DFT results

According to vdW-DF3-opt1, PbAuPt2La4 [Pmm2] (remark: doubtful: it includes the strain energy of another functional's geometry) has an E_mix (ref. La4Au3Pb and La4Pt3Pb, both Pmm2) of 9.079 meV per atom.